Computed values

Task: estimate the BEEF-vdW on rev-vdW-DF2 geometries result for an ordered monolayer of the thiol C12H26S (R-SH → RS* + ½ H2, R = dodecyl) on bare (111)-oriented aluminum surface (coverage 4.84 molecules nm⁻², 1 per surface cell) (remark: not checked against measurements).
Answer: work function of the uncoated surface 4.32 eV